First-principles data

tetragonal Pd$_{2}$CoCuIn$_{8}$ [#139] / MS-B86bl / cell volume per atom: 20.9 Å3/atom
trigonal In$_{5}$AlAs$_{6}$ [#156] / HSE06+D3(BJ) / calculated widest DOS gap near the Fermi level E$_{F}$: 0.665 eV / calculated HOMO-LUMO energy gap ΔE$_{HL}$: 0.665 eV